Calculated properties

With BLYP, we obtain for NaHf2N3 (space group P-3m1) (+0.5% biaxial strain in the (0001) plane) a computed energy gap of 2.08 eV.

With LC-ωPBE+SOC, we obtain for HfTiN2S (space group I4mm) a computed energy gap of 6.50 eV.

Calculations on magnesium metavanadate (space group C2/m) with RS-DDH yield a computed energy gap of 5.03 eV.

Calculations on Ca2Pb3O8 (space group C2/m) (at 15 GPa) with r2SCAN yield a computed energy gap of 1.91 eV.

Calculations on LiH3O2 (space group C2/m) with DD-PBE0 yield a computed energy gap of 9.57 eV.

With HSE06, we obtain for ordered MoGe0.5Si1.5 (space group P4/mmm) a computed energy gap of 0.00 eV.

With AM05, we obtain for ordered Na3AlAs1.5P0.5 (space group Cm) a computed energy gap of 1.09 eV.

With HSE06, we obtain for aluminum orthoarsenate (space group I-4) a computed energy gap of 6.51 eV.